Simulation summary

When an O vacancy (charge +1; the missing O was bonded to 1 In, 1 Ga and 1 Zn; nearest metals In at 2.3 Å, Zn at 2.6 Å, Zn at 2.8 Å, Ga at 2.9 Å and In at 3.1 Å) in amorphous InGaZnO4 of low density (5.24 g/cm³) is calculated with LAK on r2SCAN geometries (remark: not checked against measurements; a learned potential made the glass; it may ionize in a larger cell; this form is never the stable one in HSE06), the standard deviation of the full EPR spectrum due to In, Ga and H hyperfine splittings is 537.4 mT, the square root of the second central moment of the full EPR spectrum due to In, Ga and H hyperfine interactions without the nucleus contributing most is 20.2 mT and the spin delocalization (participation ratio, fraction of the ~170-atom cell) is 0.035.